Computed values

Formula  Symmetry  System  Method  E_form [eV]
Cd5S2Se3  #119  neutral native Cd interstitial, 30-atom supercell, referenced to the pure elements  PET-OMAD-S (machine-learned potential)  1.81